Simulation summary

- ordered Al0.5In0.5 in R-3m, point defect Si_In, substituted fraction x = 1/16: SevenNet-0 (machine-learned potential) energy of substitution 0.38 eV
- In3Ga2AlAs6 (indium gallium aluminum arsenide) in P3m1, point defect Ge_As (site 6 of 6), substituted fraction x = 1/18: PET-OMAD-S (machine-learned potential) energy of substitution 1.24 eV
- ordered RuGe0.25Si0.75 in R3, point defect Ga_Ge, substituted fraction x = 1/4: r2SCAN meta-GGA energy of substitution -0.17 eV
- WMoS2Se2 in P-6m2, point defect Nb_W, substituted fraction x = 1/4: PBE+D3(BJ) energy of substitution -0.63 eV